| crystal | symmetry | case | method | remark | result |
|---|---|---|---|---|---|
| 3C-SiC | F-43m | B–B defect pair (B_{Si}–B_{Si}), 3C polytype, charge -1, spin 1/2, about Cs symmetry, nucleus: C with 1 B at 1.79 Å and 3 Si at 1.88 Å, 2.72 Å from the atom with the most spin | r2SCAN on HSE06 geometries | - | N↑ − N↓ in the atom's Voronoi cell 0.069 electrons |
| HfZrO4 | Pc | F on O's site next to N on O's site, polar orthorhombic phase, Hf and Zr in alternate (001) planes, charge -1, spin 1/2, on the O site with 1 Hf and 2 Zr at a mean 2.11 Å and the O site with 2 Hf and 2 Zr at a mean 2.19 Å, about C1 symmetry, nucleus: Zr with 7 O at 2.08 to 2.21 Å, 3.31 Å from the atom with the most spin | PBEsol on HSE06 geometries | - | N↑ − N↓ in the atom's Voronoi cell 0.130 electrons |
| HfO2 | Pca21 | Y on Hf's site, charge 0, spin 1/2, about C1 symmetry, nucleus: Hf with 7 O at 2.09 to 2.21 Å, 2.13 Å from the atom with the most spin | HSE06 hybrid DFT | a lower, rearranged state exists; the defect's images may have set the spin's place; the electron may be partly the host's own | N↑ − N↓ in the atom's Voronoi cell -0.008 electrons; net p-electron spin within the atom's projector augmented-wave sphere -0.001 electrons; d-orbital spin population in the atom's PAW sphere -0.008 electrons |
| diamond cubic Si | Fd-3m | Au on Si's site next to interstitial Mn, charge +1, spin 3/2, about C3v symmetry, nucleus: Si with 4 Si at 2.34 to 2.35 Å, 4.84 Å from the atom with the most spin, mean of 3 alike | DD-PBE0 on HSE06 geometries | may be spin-contaminated; sensitive to the k-mesh | N↑ − N↓ in the atom's Voronoi cell 0.018 electrons |